{"formula": "HfO2", "sg": "Pca21", "case": "interstitial O next to interstitial O, charge -1, spin 1/2, about C1 symmetry, nucleus: O with 3 Hf at 2.04 to 2.17 Å, 2.51 Å from the atom with the most spin", "xc": "r2SCAN on HSE06 geometries", "remark": "this charge is never the stable one; the electron may be partly the host's own", "nuclear quadrupole coupling constant of ¹⁷O [MHz]": 1.65, "∫(ρ↑ − ρ↓) dV over the atom's Voronoi cell [electrons]": 0.038}
{"formula": "alpha-Al2O3", "sg": "R-3c, No. 167", "case": "defect pair of a Hf-for-Al substitution and a Hf-for-Al substitution (Hf_{Al}–Hf_{Al}), charge 0, spin 1, about Ci symmetry, nucleus: O with 3 Al at 1.84 to 2.11 Å and 1 Hf at 2.11 Å, 2.11 Å from the atom with the most spin, mean of 2 alike", "xc": "r2SCAN on HSE06 geometries", "remark": "the ground state is unsure", "nuclear quadrupole coupling constant of ¹⁷O [MHz]": 2.58, "∫(ρ↑ − ρ↓) dV over the atom's Voronoi cell [electrons]": 0.053}